Within PET-OMAD-S (machine-learned potential), ordered Hf<sub>0.5</sub>Ti<sub>0.5</sub>N (space group P4/nmm, #129) is found to have a formation energy of -1.93 eV per atom.